At the GGA-PBEsol level, a nanosheet of ordered WSe<sub>0.5</sub>Te<sub>1.5</sub> (remark: doubtful) shows an electron affinity of 3.70 eV.
At the GGA-PBEsol level, ordered In<sub>0.5</sub>Al<sub>0.5</sub>P<sub>0.5</sub>As<sub>0.5</sub> [R3m, rhombohedral] ((0001) in-plane biaxial strain of +2%) shows a volume of 24.8 Å³ per atom.
According to DFT-LDA, normal spinel Mg2SnO4 [Fd-3m] (at 2.5 GPa) has a volume of 10.8 Å³ per atom.
At the WC level, VCrH [Cm] (+1.5% biaxial strain in the (001) plane) shows a density of states within about 0.2 eV of the Fermi level of 0.610 states/eV per atom and a mean Fermi velocity of 2.907 10⁵ m/s.
According to GGA-PBE, IrMgSr<sub>2</sub>O<sub>6</sub> [Fm-3m, cubic] ((001) in-plane biaxial strain of -2.4%) (remark: not the ground state) has a density of 6.644 g/cm³, a mean distance to the nearest neighbour of 2.091 Å, a shortest distance from Ir to its first shell of neighbours of 1.908 Å, a longest distance from Ir to its first shell of neighbours of 1.953 Å and a strain normal to the (001) plane of 1.809 %.
According to r2SCAN+D3(BJ), Al<sub>2</sub>NP [P3m1, trigonal] has an energy of formation of -0.56 eV per atom.
According to WC, L12 Fe3Ni [Pm-3m] has a density of states within about 0.2 eV of the Fermi level of 1.408 states/eV per atom, a mean Fermi velocity of 2.590 10⁵ m/s, a spin polarisation near the Fermi level of 16.94 % and a largest spin moment on one atom of 1.818 μB.
At the PET-MAD-S 1.6 (machine-learned potential) level, ordered Ba<sub>0.5</sub>Sr<sub>0.5</sub>F<sub>2</sub> [R-3m, rhombohedral] shows a volume of 18.0 Å³ per atom.